KLiS, (100) film, about 13 Å thick, with Rb for the outermost K; DFT (r2SCAN); ionization energy: 3.89 eV
UOTe [P4/nmm], neutral Te vacancy, 24-atom cell; DFT (r2SCAN) (remark: doubtful); spin polarization near the Fermi level: 98.07 %
In2YKI6 [R3, rhombohedral], neutral iodine vacancy (VI) (4-fold site), 30-atom supercell, referenced to the pure elements; WC (remark: doubtful: it includes the strain energy of another functional's geometry); E_f: 3.38 eV
Ca5Sr3 [Cmmm, orthorhombic], yttrium-on-strontium substitution (YSr) (next to 10 Ca and 2 Sr), 8.33% Y doping; hybrid DFT (HSE06); DOS near E_F (about ±0.4 eV): 0.957 states/eV per atom
SrPbTe2 [P-31m]; DFT (PBEsol); bulk modulus: 39 GPa
ZnHgSeTe [P-4m2, tetragonal], copper-on-zinc substitution (CuZn) (next to 4 Te), 1/8 substitution; hybrid DFT (HSE06) (remark: doubtful: it includes the strain energy of another functional's geometry); substitution energy E_sub: 1.23 eV
Cd4Hg3Te7 [C2], S substituting for Te (site 5 of 7), 1 in 14; DFT (r2SCAN); calculated widest gap in the density of states around E_F: 0.322 eV; calculated ε(lowest unoccupied) − ε(highest occupied): 0.322 eV
Al2Ga4AsSb5 [C2, monoclinic]; DFT (PBEsol); average electron effective mass: 0.03 mₑ
Ti2ZnSb3 [P-4m2], Au substituting for Zn, 1 in 4; r2SCAN+SOC; DOS near E_F (about ±0.4 eV): 0.628 states/eV per atom
AlInAs2 [Amm2, orthorhombic]; hybrid DFT (HSE06); DOS near E_F (about ±0.4 eV): 0.289 states/eV per atom
Zr2Ge [I4/mcm, tetragonal]; DFT-LDA (remark: doubtful: it includes the strain energy of another functional's geometry); enthalpy of formation: -0.80 eV/atom
AgPd2Ti2 [P4/mbm, tetragonal], (100)-oriented surface, film 3.7 angstroms in thickness; MACE-MPA-0 (machine-learned potential) (remark: doubtful); specific surface energy: 1.30 J/m2
HfTi5Nb2N8 [I4/mmm], neutral N interstitial, 32-atom cell; hybrid DFT (HSE06); DOS near E_F (about ±0.4 eV): 0.323 states/eV per atom
PdIrLa4Te2 [P2/m, monoclinic], neutral lanthanum vacancy (VLa) (next to 1 Ir, 2 Pd and 3 Te), supercell of 32 atoms; DFT (r2SCAN); DOS near E_F (about ±0.4 eV): 0.603 states/eV per atom
Hf2Ge [I4/mcm, tetragonal], lutetium-on-hafnium substitution (LuHf), 1/16 substitution; DFT (PBEsol); DOS near E_F (about ±0.4 eV): 0.520 states/eV per atom
Pd3B [Pnma], Pt substituting for Pd (13-fold site), 1 in 24; rev-vdW-DF2 (remark: doubtful: it includes the strain energy of another functional's geometry); substitution energy E_sub: -0.01 eV
Ru2MoHf3 [P4/mmm, tetragonal], (110)-oriented surface, film 9.1 angstroms in thickness; hybrid DFT (HSE06); DOS near E_F (about ±0.2 eV): 0.698 states/eV per atom
Sn2Pb3SeTe4 [I4/mmm, tetragonal]; BEEF-vdW (remark: doubtful: it includes the strain energy of another functional's geometry); enthalpy of formation: -0.38 eV/atom
InMg2Ba6 [Fmmm, orthorhombic], (100)-oriented surface, film 12.1 angstroms in thickness; SG4 (remark: doubtful: it includes the strain energy of another functional's geometry); specific surface energy: 0.42 J/m2
Cu2ZnSnSe4 [I-42m]; HISS (remark: doubtful); calculated widest gap in the density of states around E_F: 1.019 eV; vs lab value: Cu2ZnSnSe4 (kesterite, I-4): band gap 1.0 eV (approximate value)
BiNbTi6 [Amm2, orthorhombic]; PET-OMat-S (machine-learned potential); atomic volume: 18.3 A^3/atom
Sc4AsS3 [I4/mmm, tetragonal], (100)-oriented surface, film 10.4 angstroms in thickness; WC (remark: doubtful: it includes the strain energy of another functional's geometry); specific surface energy: 0.74 J/m2
CuBa2Si2O7 [P-421m, tetragonal], sulfur-on-oxygen substitution (SO) (site 1 of 3), 1/28 substitution; r2SCANh; calculated ε(lowest unoccupied) − ε(highest occupied): 2.573 eV; total spin moment per cell: 4 μB; maximum local spin moment: 0.747 μB
Ag2FeSnSe2S2 [Pc]; DFT (PBEsol) (remark: not the ground state); calculated VBM–CBM gap: 0.00 eV
CuAgCs2Br6 [I4/mmm, tetragonal], barium-on-cesium substitution (BaCs), 12.5% Ba doping; DFT (r2SCAN) (remark: doubtful); total spin moment per cell: 1 μB
NbHf3S8 [P-3m1, trigonal], arsenic-on-sulfur substitution (AsS) (site 3 of 4), 1/24 substitution; rVV10; DOS near E_F (about ±0.4 eV): 0.361 states/eV per atom
Al3Cu2 [P-3m1, trigonal], scandium-on-copper substitution (ScCu), 1/18 substitution; SevenNet-0 (machine-learned potential); substitution energy E_sub: 0.61 eV
AlV3 [Fm-3m, cubic], (110)-oriented surface, film 4.2 angstroms in thickness; DFT (PBEsol); work function Φ: 4.46 eV
Zn2BeSe2Te [P3m1, trigonal], (11-20)-oriented surface, film 4.0 angstroms in thickness; r2SCAN+D3(BJ); calculated VBM–CBM gap: 3.17 eV
Mn4NbP2 [P42/mnm, tetragonal], (100)-oriented surface, film 10.0 angstroms in thickness; DFT (r2SCAN) (remark: doubtful); work function Φ: 3.87 eV
Sn2Au3Sb2 [C2/m, monoclinic], palladium-on-gold substitution (PdAu) (7-fold site), 1/12 substitution; hybrid DFT (HSE06); substitution energy E_sub: -0.96 eV
Zr5BN4 [I4/m, tetragonal]; hybrid DFT (HSE06); DOS near E_F (about ±0.4 eV): 0.227 states/eV per atom